{"compound": "monoclinic SrV3O8", "space_group": "C2/m", "system": "(110) surface plane, 9.3 Å film", "method": "LDA", "remark": "doubtful: it includes the strain energy of another functional's geometry", "γ_surf [J/m^2]": 1.18}
{"compound": "hexagonal MnCoGe", "space_group": "P6_3/mmc", "system": "(10-10) surface plane, 13.9 Å film", "method": "r2SCAN", "remark": "doubtful", "γ_surf [J/m^2]": 1.77}
{"compound": "KZnP", "space_group": "P63/mmc", "system": "(11-20) surface, 10.1 Å film", "method": "HISS", "remark": "doubtful: it includes the strain energy of another functional's geometry", "γ_surf [J/m^2]": 0.59}
{"compound": "Zr2TiAl", "space_group": "Fm-3m", "system": "(110) surface, 7.2 Å film", "method": "HSEsol", "remark": "doubtful: it includes the strain energy of another functional's geometry", "γ_surf [J/m^2]": 1.94}
{"compound": "tetragonal TaAu4", "space_group": "I4/mmm", "system": "(110) surface plane, 6.2 Å film", "method": "PBEsol", "γ_surf [J/m^2]": 1.59}
{"compound": "tetragonal In2SbSe", "space_group": "P4/mmm", "system": "(110) surface plane, 14.8 Å film", "method": "LDA", "remark": "doubtful: it includes the strain energy of another functional's geometry", "γ_surf [J/m^2]": 0.35}
{"compound": "tetragonal Co3Ni2Si5", "space_group": "P4/mmm", "system": "(110) surface plane, 7.9 Å film", "method": "r2SCAN", "γ_surf [J/m^2]": 0.77}
{"compound": "trigonal Pb2CdTe3", "space_group": "P-3m1", "system": "(10-10) surface plane, 11.6 Å film", "method": "PBEsol", "γ_surf [J/m^2]": 0.38}
{"compound": "MgCo4Ga3", "space_group": "R-3m", "system": "(11-20) surface, 6.1 Å film", "method": "HISS", "remark": "doubtful: it includes the strain energy of another functional's geometry", "γ_surf [J/m^2]": -0.17}
{"compound": "trigonal Rb2LiIrH6", "space_group": "P-3m1", "system": "(11-20) surface plane, 5.9 Å film", "method": "r2SCAN", "γ_surf [J/m^2]": 0.33}
{"compound": "Ta2AuAl", "space_group": "P4mm", "system": "(110) surface, 8.0 Å film", "method": "MACE-MPA-0 (machine-learned potential)", "γ_surf [J/m^2]": 1.79}
{"compound": "Mg5Zn", "space_group": "P4/mmm", "system": "(110) surface, 11.2 Å film", "method": "PBEsol", "γ_surf [J/m^2]": 0.81}
{"compound": "tetragonal MgTiAu4", "space_group": "P4/mmm", "system": "(110) surface plane, 4.8 Å film", "method": "SevenNet-l3i5 (machine-learned potential)", "γ_surf [J/m^2]": 0.68}
{"compound": "tetragonal Zr3Ti2Ag", "space_group": "P4/mmm", "system": "(110) surface plane, 10.8 Å film", "method": "r²SCAN+SOC", "γ_surf [J/m^2]": 1.66}
{"compound": "tetragonal TiCu4", "space_group": "I4/m", "system": "(100) surface plane, 5.8 Å film", "method": "r2SCAN", "γ_surf [J/m^2]": 2.26}
{"compound": "Sc3Ta2NbC6", "space_group": "C2/m", "system": "(010) surface, 9.5 Å film", "method": "PBEsol", "γ_surf [J/m^2]": 3.37}